MgInAlO4 (space group R3m), +2% uniaxial strain along [0001], other dimensions held / PBEsol / strain energy: 3.331 meV per atom / uniaxial normal stress (compression negative): 5.092 GPa
ZrWGe2Si2 (space group P4mm) / PET-OMAD-S (machine-learned potential) / frequency of the lowest Γ-point optical mode (negative values denote imaginary frequencies): 123.0 cm-1
EuTi2Ir2 (space group I4/mmm), on the lattice of CaTi2Ir2 / r²SCAN / frequency of the lowest Γ-point optical mode (negative values denote imaginary frequencies): 92.79 cm-1
BiCuOTe (space group P4/nmm) / LDA / mean atomic volume: 18.4 Å3/atom
Sc2NiAg (space group Fm-3m) / HSE06 / density of states within about 0.2 eV of the Fermi energy: 0.619 states/eV per atom / mean Fermi speed: 6.131 10⁵ m/s
SrPt2Al (space group R-3m) / MS-PBEl (remark: doubtful: it includes the strain energy of another functional's geometry) / formation energy from the elements: -0.88 eV/atom
Al6MoWCo4 (space group I4/mmm) / PBEsol+SOC / density of states within about 0.4 eV of the Fermi energy: 0.665 states/eV per atom / highest spin magnetic moment among all atomic sites: 0.026 μB
vanadium monophosphide (space group I41md) / PBEsol / unit cell dimension a: 3.136 Å / unit-cell edge length c: 10.46 Å / ρ: 5.287 g/cm^3 / average nearest-neighbor distance ⟨d_NN⟩: 2.360 Å [experiment: VP (hexagonal, P63/mmc): density 5 g/cm³ (theoretical density)]
Sr2AuSb (space group P4/mmm) / HISS+SOC / density of states within about 0.2 eV of the Fermi energy: 0.248 states/eV per atom / mean Fermi speed: 7.454 10⁵ m/s
Hf4BN3 (space group Pm-3m) / PET-OMAD-S (machine-learned potential) / mean atomic volume: 11.9 Å3/atom
BeAl2SiN4 (space group I-42m) / PBEsol / electron effective mass: 0.38 m_0
La4In4SeS (space group C2/m) / HSE06 / mean atomic volume: 28.5 Å3/atom
Rb2CsIrO6 (space group Fm-3m) / r²SCAN / formation energy from the elements: -1.01 eV/atom
CdGa2O4 (space group P-42m) / PBEsol / mean atomic volume: 14.0 Å3/atom
Mg2SeI2 (space group P-3m1) / LDA / mean atomic volume: 27.1 Å3/atom
HfV2SSe5 (space group P3m1) / rVV10 / net magnetic moment μ: 0.23 μ_B/atom
MnNiCu2 (space group I-4m2) / LAK (remark: doubtful: it includes the strain energy of another functional's geometry) / formation energy from the elements: -0.05 eV/atom
Pb2Sn2SeTe3 (space group R-3m) / HSE06 / calculated VBM–CBM gap: 0.56 eV
PbSiO3 (space group Pm-3m) / r²SCAN / frequency of the lowest Γ-point optical mode (negative values denote imaginary frequencies): 121.7 cm-1
Sc5Ga3N8 (space group P4mm) / r²SCAN / mean atomic volume: 10.7 Å3/atom
Ni4Ag (space group C2/m) / PBEsol / density of states within about 0.4 eV of the Fermi energy: 1.367 states/eV per atom / near-E_F spin polarization: -63.27 % / highest spin magnetic moment among all atomic sites: 0.683 μB
Ti2HfNi (space group P4/mmm) / PBEsol (remark: without LO-TO splitting) / top zone-centre optical mode: 254 cm-1
Zr6CN5 (space group P4/mmm) / TM / calculated VBM–CBM gap: 0.00 eV
Sr2CaPbTe4 (space group P2/m) / PBEsol / frequency of the lowest Γ-point optical mode (negative values denote imaginary frequencies): 39.40 cm-1 / orientationally averaged electronic relative permittivity ε_r,∞: 8.154 / static refractive index n(0) averaged over directions: 2.856
InGa3As3Sb (space group P3m1) / LDA / elastic stiffness constant C44: 28.79 GPa / ν (Hill average): 0.272 / Vickers hardness predicted by an empirical model: 5.142 GPa / longitudinal wave velocity of the polycrystalline aggregate: 4.418 km/s / v_t (polycrystal): 2.471 km/s / Debye temperature Θ_D from the average sound velocity: 280.2 K
Cs2MgI2Cl2 (space group I4/mmm), -2.25% uniaxial strain along [100], other dimensions held / r2SCAN+D3(BJ)-ATM (remark: without LO-TO splitting) / top zone-centre optical mode: 209 cm-1
chalcopyrite magnesium silicon diphosphide (space group I-42d), +2% uniaxial strain along [110], other dimensions held / SevenNet-0 (machine-learned potential) / strain energy: 2.912 meV per atom / uniaxial normal stress (compression negative): 2.169 GPa
NiBi2 (space group C2/m), +2.4% uniaxial strain along [001] / HSE06 / density of states within about 0.2 eV of the Fermi energy: 0.367 states/eV per atom / strain energy: 2.630 meV per atom / uniaxial normal stress (compression negative): 1.472 GPa
Ti2ZnGa (space group I4/mmm) / PBEsol / Debye temperature Θ_D from the average sound velocity: 410.5 K
BeZn2CdTe4 (space group P-42m), on the lattice of BeMgZn2Te4 / PBEsol (remark: without LO-TO splitting) / top zone-centre optical mode: 423 cm-1
Sc3SbS3 (space group Cm) / PBEsol / electron effective mass: 2.99 m_0
GeSSe (space group I212121) / PET-MAD-S 1.6 (machine-learned potential) / formation energy from the elements: -0.36 eV/atom